DFT results

| Crystal | Space group | System | Method | Result |
|---|---|---|---|---|
| FeNb4S8 | P6_3/mmc, No. 194 | - | DFT-r2SCAN | bulk modulus 81 GPa |
| spinel CuCr2Te4(100) surface | - | - | DFT-r2SCAN | adsorption energy of whole H2O in r2SCAN -0.80 eV |
| BaLu2O4 | Pnma, No. 62 | - | r2SCAN+rVV10 | density 8.92 g/cm³; energy above competing phases -9 meV/atom; cohesive energy 6.91 eV/atom |
| spinel zinc gallate | - | - | the study of doping limits (r2SCAN, against HSE06's band edges) | n-type doping limit below the conduction-band bottom -0.43 eV; p-type doping limit above the valence-band top 2.04 eV |
| CaCu2S2 | P-3m1, No. 164 | - | an optimally tuned hybrid (PBE-based) | tuned share of exact exchange at short range 25.7 %; spread of the Wannier function that it's tuned on 2.48 Å² |
| BaAu2Zn2 | I4/mmm, No. 139 | - | r2SCAN+rVV10 | density 9.83 g/cm³; energy above competing phases 18 meV/atom; cohesive energy 3.16 eV/atom; states at Fermi level 0.40 per eV per atom |
| NiGaSn(111) surface | F-43m, No. 216 | spin-paired calculation | r2SCAN+rVV10 | surface energy 1.22 J/m² |
| BaGa2Sb2 | Pnma | (011) surface | r2SCAN+rVV10 | surface energy 0.59 J/m² |
| CaGd4O7 | P-1, No. 2 | - | DFT-HSE06 | theoretical band gap 5.30 eV |
| TcCo5Ga4 | P4/mmm, No. 123 | - | DFT-r2SCAN | theoretical band gap 0.00 eV |
| Cu2GaTe3 | Cc, No. 9 | - | r2SCAN+rVV10 | shear modulus 20 GPa; Young's modulus 53 GPa |
| Ti4CN3 | R-3m | - | DFT-PBEsol | density 5.40 g/cm³; energy above competing phases 9 meV/atom; states at Fermi level 0.35 per eV per atom |